With PBEsol, we obtain for Mn2SeTe (P-6m2) (remark: doubtful) a N(E) within ~0.2 eV of E_F of 0.106 states/eV per atom.

With MS2, we obtain for Ba2FeTaO6 (P4/mmm) (remark: not the ground state) a N(E) within ~0.2 eV of E_F of 0.170 states/eV per atom, a spin polarization ratio near the Fermi energy of -68.33 % and a largest single-site spin moment (m_max) of 3.892 μ_B.

Calculations on RhCo (R-3m) (at 4 GPa) with PBE+rVV10L yield a N(E) within ~0.2 eV of E_F of 1.505 states/eV per atom, a mean magnitude of the group velocity on the Fermi surface of 3.608 10⁵ m/s, a spin polarization ratio near the Fermi energy of -18.28 % and a largest single-site spin moment (m_max) of 1.739 μ_B.

With PBEsol, we obtain for body-centered cubic Ba a N(E) within ~0.2 eV of E_F of 1.219 states/eV per atom, a Voigt–Reuss–Hill shear modulus of 6.43 GPa, a Young's modulus (Voigt–Reuss–Hill average) of 15.70 GPa, a single-crystal elastic constant C11 of 12.99 GPa, a single-crystal elastic constant C12 of 7.57 GPa and a single-crystal elastic constant C44 of 11.32 GPa. In experiments on it, the shear modulus is 4.9 GPa (bcc), the Young's modulus is 12.7 GPa (bcc), the C11 is 12.6 GPa (single crystal), the C12 is 8 GPa (single crystal) and the C44 is 9.5 GPa (single crystal).

Calculations on Sr2HfRuO6 (I4/m) with PBEsol yield a N(E) within ~0.2 eV of E_F of 0.268 states/eV per atom, a spin polarization ratio near the Fermi energy of -92.96 % and a largest single-site spin moment (m_max) of 1.383 μ_B.

With PBE, we obtain for Sr2ZrRuO6 (C2/m) a N(E) within ~0.2 eV of E_F of 0.278 states/eV per atom, a spin polarization ratio near the Fermi energy of -99.35 % and a largest single-site spin moment (m_max) of 1.095 μ_B.

Calculations on SrCuP (P6_3/mmc) with PW91 yield a N(E) within ~0.2 eV of E_F of 0.109 states/eV per atom.

Calculations on VCr3B3C (Amm2) (+1.6% biaxial strain in (001), no Poisson relaxation) with PBEsol yield a N(E) within ~0.2 eV of E_F of 0.688 states/eV per atom and a ⟨σ_∥⟩ (tension positive) of 11.35 GPa.

Calculations on MoCoCuAl6 (I4mm) with r2SCAN yield a N(E) within ~0.2 eV of E_F of 0.440 states/eV per atom.

Calculations on MoReSe4 (P-6m2) with LDA yield a N(E) within ~0.2 eV of E_F of 0.570 states/eV per atom and a largest single-site spin moment (m_max) of 0.000 μ_B.

With PBE, we obtain for TaOTe (Cmmm) a N(E) within ~0.2 eV of E_F of 0.623 states/eV per atom.

Calculations on Ag3Cu3Sn2 (Pmm2) ((100) plane strained biaxially by -0.75%) with r2SCAN yield a N(E) within ~0.2 eV of E_F of 0.243 states/eV per atom and a ⟨σ_∥⟩ (tension positive) of -0.842 GPa.

Calculations on CoNiGe2 (Pmn2_1) (+4.5% [001]/[010] shear strain) with LDA yield a N(E) within ~0.2 eV of E_F of 0.381 states/eV per atom.

With PBEsol, we obtain for Pd3Ru2PtSi3 (Amm2) (+2% biaxial strain in (001), no Poisson relaxation) a N(E) within ~0.2 eV of E_F of 0.562 states/eV per atom, an elastic strain energy of 14.53 meV per atom and a ⟨σ_∥⟩ (tension positive) of 8.377 GPa.

With PBE+D3(BJ), we obtain for Li2Ag3In3 (Cm) ((001) plane strained biaxially by +1.5%) (remark: doubtful: the k-mesh, or the interpolation on it, may be too coarse) a N(E) within ~0.2 eV of E_F of 0.289 states/eV per atom.

With PBE, we obtain for VMo3P4 (Pmm2) (+3% [001] uniaxial strain) a N(E) within ~0.2 eV of E_F of 0.581 states/eV per atom, an elastic strain energy of 9.427 meV per atom and a uniaxial normal stress (compression negative) of 6.954 GPa.